Simulation summary

Crystal	Space group	System	Theory	Remark	Result
polar orthorhombic Hf0.5Zr0.5O2 (space group 29) with cation-site Ga at 12.5% and compensating O vacancies on 3.12% of the O sublattice	-	Hf14Zr14Ga4O62 SQS (one configuration), (001) film, in-plane strain 0% biaxial, single domain, long axis labelled 1, polarization axis labelled 3 with its sense taken from the fluorite parent	r2SCAN+rVV10	-	clamped-ion term e33^(0) 0.44 C/m²; ionic contribution to the piezoelectric coefficient e33 -1.72 C/m²; C33 (clamped-ion) 437 GPa
MoCl5 on amorphous Si3N4 bearing NH2 and NH at 4.3 and 4.3 per nm², respectively	-	molecularly adsorbed at 0.86 per nm²	r2SCAN+rVV10	one small patch, and a learned potential made the glass; the surface is metastable, as it has a lower form	min. d(Mo–N), adsorbate Mo to surface N 2.21 angstrom; shortest H-bond distance r(H···Cl), surface N-H donor 2.50 angstrom; largest Δd(Mo-Cl) on adsorption 0.128 angstrom
cubic carbon	Fd-3m, No. 227	H interstitial	DD-RSH-CAM	not checked against measurements	most positive stable charge 1 e; lowest charge state that is stable -1 e
H-covered GaP(001)-2×2	-	reaction Al(CH3)3(g) + H* → Al(CH3)2* + CH4(g) (exchange with a surface group; the molecule's C atom bonds to the surface group's H atom, and the rest of the molecule stays on the surface) at a surface P atom, one H on each dimer, 1.18 nm² cell	ωB97M-V//r2SCAN+rVV10	not checked against measurements	barrier height referenced to the adsorbed state 1.14 eV; transition-state energy relative to the separated reactants 0.08 eV; Ea,rev (from adsorbed products) 1.19 eV
single adatom of Mo on the W(110) substrate capped with one pseudomorphic Au layer	-	-	r2SCAN+rVV10	the added element's arrangement is assumed	energy change on exchange with a surface atom -2.605 eV
amorphous InGaZnO4 of low density (5.53 g/cm³)	-	O atom (bonded to 1 In, 2 Ga and 1 Zn at 1.85 to 2.50 Å), defect-free, quenched sample 8	r2SCAN meta-GGA	such values missed their lab check; a learned potential made the glass	C_Q(¹⁷O) 2.74 MHz; asymmetry ηQ of the quadrupole coupling tensor 0.60
bare Rh(111)	-	C atom (bonded to 3 H and C; 6.5 Å above the adsorbate-free surface's top heavy atom) of intact adsorbed Si(OEt)4, coverage 1.01 per nm²	r2SCAN+rVV10	-	d_C-H 1.09 angstrom; C-C bond distance 1.51 angstrom
the gas-phase abstraction Pt(acac)2 + OH → Pt(CH3C(O)CHC(CH2)O)(acac) + H2O	-	acac: acetylacetonate	PW6B95-D3(BJ)//ωB97X-D3(BJ)	the same calculation in ωB97M-V missed its lab check on transition metals' reaction enthalpies	ΔH of reaction at 298 K -99.8 kJ mol⁻¹
an isolated pair of neutral H and Ru atoms	-	lowest electronic state found, the interaction energy over the bare nuclei's repulsion	scalar-relativistic r2SCAN	not checked against measurements	screening function at r = 0.6 Å 0.0557; screening function at r = 0.7 Å 0.0360; screening function at r = 0.8 Å 0.0227; screening function at r = 0.9 Å 0.0135; screening function at r = 1 Å 0.00685; screening function at r = 1.1 Å 0.00209
amorphous In-Zn mixed oxide with a molar In-to-Zn ratio of 5:1	-	In atom (bonded to 6 O; 2.63 Å from the defect) at interstitial H (charge +1; as a hydroxyl; nearest metals In at 2.6 Å, In at 2.7 Å, In at 2.7 Å, In at 2.8 Å and In at 3.0 Å)	r2SCAN meta-GGA	such values missed their lab check, which had only other elements; a learned potential made the glass	¹¹⁵In quadrupole coupling C_Q (eQV_zz/h) -76 MHz; asymmetry ηQ of the quadrupole coupling tensor 0.44
vacancy-compensated P21/c HfO2 with 12.5 cation% Al and 3.12% of the O sites empty (dopants filling adjacent cation layers in sequence, layer normal along c of the polar phase)	-	unstrained Hf28Al4O62 supercell	r2SCAN meta-GGA	not checked against measurements	shortest pseudocubic lattice parameter 5.080 angstrom; intermediate pseudocubic lattice constant 5.117 angstrom; largest pseudocubic lattice parameter 5.311 angstrom
AlN(0001) with three NH2 and one NH3 per four surface Al atoms	-	reaction N-H* + Ru(PhEt)(Et-chd) → N-Ru(PhEt)(Et-chd·H)* (Ru(PhEt)(Et-chd) = (1-ethyl-1,4-cyclohexadiene)(ethylbenzene)ruthenium), 1.00 nm² supercell	optB88-vdW//r2SCAN+rVV10	r2SCAN+rVV10 missed its lab check on barriers; a lower path may exist; the polar slab has an unscreened field	transition-state energy relative to the separated reactants 1.56 eV
the gas-phase dissociation SiF(OH)2 → SiF(OH) + OH	-	-	r2SCAN-D4//ωB97X-D3(BJ)	not checked against measurements	bond dissociation energy at 0 K 3.61 eV
interstitial O in amorphous In-Ga-Zn oxide (In:Ga:Zn = 2:1:1)	-	at a site where it rests at charge 0 as a peroxide ion, with O bonded to In at 2.12 Å, In at 2.22 Å, and O bonded to Zn at 2.01 Å, In at 2.16 Å, Fermi level at the conduction band minimum, against ½O2	DD-PBE0	a learned potential made the glass; not checked against measurements, and a related check on crystals missed; one site in one model	formation energy in charge state 0 0.55 eV; formation energy in charge state -2 -0.88 eV
non-crystalline In–Ga–Zn oxide with [In]:[Ga]:[Zn] = 1:3:6	-	Zn atom (bonded to 3 O; 3.53 Å from the defect) at interstitial H (charge -1; as H on metal; nearest metals Zn at 1.7 Å, Zn at 1.7 Å, Zn at 2.9 Å, Ga at 3.0 Å and Zn at 3.3 Å)	r2SCAN meta-GGA	not checked against measurements; a learned potential made the glass; usually not the lowest form at this charge; includes a lasting rearrangement of the glass; without the cell's charged background, about 0.2 eV higher per unit of positive charge; with the core hole its sign may differ	Zn 1s binding energy shift without final-state effects, relative to the Zn average in the defect-free film 0.66 eV; Zn 1s binding energy shift without final-state effects, relative to the same atom in the absence of the defect -0.06 eV
Si-substituted GaAs (F-43m, 3.12% Si occupancy on the As site, 6.9×10²⁰ cm⁻³)	-	neutral dopants in a periodic supercell, undoped r2SCAN lattice parameters, without SOC	LAK on r2SCAN geometries	not checked against measurements	p/NA 1
the gas-phase ion-pair formation e⁻ + SiPhCl3 → SiCl3⁻ + Ph⁺ + e⁻	-	-	r2SCAN-D4//ωB97X-D3(BJ)	not checked against measurements	thermodynamic threshold energy at 0 K 9.56 eV
HF-facilitated water attack on cluster-modeled SiO2 (Si(OH)F2-OSiH3) with Si-O bond rupture in an aqueous medium	-	3 additional explicit H₂O, etchant at 1 mol L⁻¹, associative reaction path	ωB97M-V/SMD//B3LYP-D4	this method missed its lab check	ΔG(INT3, adduct) vs. separated reactants at 25 °C 48.5 kJ mol⁻¹; ΔG(isolated reactants → Si–O cleavage TS4) at 25 °C 51.8 kJ mol⁻¹; ΔGPC relative to isolated reactants (T = 25 °C) 34.5 kJ mol⁻¹
an adlayer of atomic O on Si-terminated Mo5Si3(110)	-	1.01 nm² cell	r2SCAN+rVV10//rev-vdW-DF2	not checked against measurements; the surface itself rearranges; at best metastable in rev-vdW-DF2	adlayer formation energy per adsorbate at 23.9/nm², with gas-phase O2 as the reference state -3.45 eV
gas-phase dissociation AsCl2(NHMe) → AsCl(NHMe) + Cl	-	-	B2GP-PLYP-D3(BJ)//ωB97X-D3(BJ)	not checked against measurements	bond dissociation energy at 0 K 3.29 eV
Ru(0001) (A3)/Ir(111) (A1) heterojunction	-	ordered bottom → top, strained ≤0.3%, close-packed directions in parallel	PBEsol + Landauer transport	the same calculation in r2SCAN missed its lab check; an idealized interface	area-specific resistance 0.305 fΩ m²; mean electron reflectivity seen from the lower Ru 30.4 %; mean reflection coefficient for electrons arriving from the top Ir layer 39.6 %; Landauer conductance per unit cross-sectional area 1.147 ×10¹⁵ S/m²
zinc-blende GaAs	F-43m	B on As's site, charge 0	r2SCAN meta-GGA	-	avg. Bader charge (3 Ga sites, 2.1 Å from defect center) 0.60 e; Bader partial charge q on one gallium atom lying 3.3 Å from the defect center 0.62 e; avg. Bader charge (3 As sites, 3.6 Å from defect center) -0.66 e; avg. Bader charge (6 As sites, 4.0 Å from defect center) -0.67 e; avg. Bader charge (2 Ga sites, 4.3 Å from defect center) 0.66 e; avg. Bader charge (3 As sites, 4.4 Å from defect center) -0.66 e
reaction RuCl4* + H* → RuCl3* + HCl* on the Ru(0001) surface	-	-	harmonic transition-state theory on r2SCAN+rVV10//rev-vdW-DF2	the same calculation in rev-vdW-DF2 missed its lab check on barriers; probably too high; only an estimate, as no saddle converged	log10 of the forward reaction rate per site in s⁻¹ at unit coverages and 200 °C -8.0; log10 of the forward reaction rate per site in s⁻¹ at unit coverages and 300 °C -3.7; log10 of the forward reaction rate per site in s⁻¹ at unit coverages and 400 °C -0.6
Si dangling bond (backed by two O and one Ge) with added H near the interface of SiO2 on Ge(001)	-	in the amorphous SiO2, 1.1 Å away from interface 2	HSE06 hybrid DFT	one site in one model; a lower structure may be missing; this method missed its lab check	Eb (positive if bound) vs. H_i at a depth of 7.0 Å in Ge, at EF = Ev(Ge) 1.52 eV; BE vs. interstitial H at depth 7.0 Å in Ge (EF at Ge midgap, positive = bound) 2.18 eV; energy cost of moving the bound H to an interstitial site 7.0 Å into the Ge when the Fermi level lies at the Ge conduction band minimum (CBM) 2.22 eV
ThCr2Si2-type Ni2BaAs2	-	after r2SCAN structural relaxation	HSE06 hybrid DFT	-	ballistic conductance per unit area across the (001) plane 0.289 ×10¹⁵ S/m²; ballistic conductance per unit area across the (100) plane 0.719 ×10¹⁵ S/m²; ballistic conductance per unit area across the (110) plane 0.705 ×10¹⁵ S/m²; ballistic conductance per unit area across the (101) plane 0.697 ×10¹⁵ S/m²; ballistic conductance per unit area across the (111) plane 0.692 ×10¹⁵ S/m²
N2H4* → 2 NH2* on Br-precovered Mo(110) (6.2 Br/nm²)	-	surface cell area 1.12 nm²	harmonic transition-state theory on RPBE//rev-vdW-DF2	any barrier to entering the layer is left out	log10 of the reactive sticking coefficient at 300 °C, neglecting site blocking by the layer -4.5
hydroxylated m-HfO2(-111) with terminal and bridging OH coverages of 2.3 and 2.3 nm⁻²	-	As atom (bonded to 3 H, and to Hf of the surface) of intact adsorbed AsH3, coverage = 0.76/nm2	PBEsol ΔSCF on r2SCAN+rVV10 geometries	not checked against measurements	As 3d5/2 chemical shift referenced to the arsenic atom bonded to 3 H in the free AsH3 molecule -0.88 eV
gas-phase ligand exchange Rh(cod)Cp + AlCl3 → Rh(cod)Cl + AlCpCl2	-	cod: 1,5-cyclooctadiene	transition-state theory with Eckart tunneling on ωB97M-V//ωB97X-D3(BJ)	not checked against measurements; in ωB97M-V at 300 °C it's limited by the products' separation, so only an upper bound; overstated, as the saddle lies below the reactants	log10(k∞/cm³ molecule⁻¹ s⁻¹) at 100 °C -26.3; log10(k∞/cm³ molecule⁻¹ s⁻¹) at 200 °C -22.4; log10(k∞/cm³ molecule⁻¹ s⁻¹) at 300 °C -19.8; log10(k∞/cm³ molecule⁻¹ s⁻¹) at 400 °C -18.0
gas-phase dissociation MoCp(CO)3 → Mo(CO)3 + Cp	-	-	ωB97M-V//ωB97X-D3(BJ)	not checked against measurements	bond dissociation energy at 0 K 4.05 eV
cubic trinickel aluminide	Pm-3m, No. 221	Cl at a vacancy trap on the Ni sublattice, chlorine with 4 Ni and 4 Al in its coordination shell	r2SCAN meta-GGA	run without spin, though r2SCAN would give the crystal moments	net Bader charge of chlorine -0.74 e; volume of the Cl atom's Bader basin 14.5 Å^3
Al(CH3)2ClI* → Al(CH3)2Cl* + I* on the Al-terminated θ-CuAl2(001) surface	-	-	harmonic transition-state theory on RPBE//rev-vdW-DF2	the saddle has no imaginary mode on a rigid slab	base-10 logarithm of the forward reaction rate constant in s⁻¹ at 200 °C 8.5; base-10 logarithm of the forward reaction rate constant in s⁻¹ at 300 °C 9.1; base-10 logarithm of the forward reaction rate constant in s⁻¹ at 400 °C 9.4; log10 of the reverse rate coefficient in s⁻¹ per surface site at 300 °C, for unit coverages of the reacting species 8.6
non-crystalline In–Ga–Zn oxide with [In]:[Ga]:[Zn] = 1:2:1	-	O atom (neighbours Ga at 1.86 Å (which has 4 O), Zn at 1.99 Å (4 O), In at 2.24 Å (5 O)), defect-free quenched configuration #3, spectral broadening 1 eV, measured ZnO peak used as the energy calibration standard	r2SCAN with half a core hole	not checked against measurements; a learned potential made the glass	maximum cross-section σ_max of the 1st of 3 O K-edge absorption peaks 1.28 Mb; X-ray absorption cross-section σ at the 2nd of 3 O K-edge peaks 1.02 Mb; photoabsorption cross-section σ at the 3rd of 3 O K-edge peaks 0.37 Mb